Simulation summary

We ran r2SCAN on monoclinic Ga<sub>3</sub>Al<sub>3</sub>Sb<sub>2</sub>PAs<sub>3</sub> (Cm) (-3% [100] uniaxial strain) and found that its mean atomic volume is 23.9 Å^3/atom.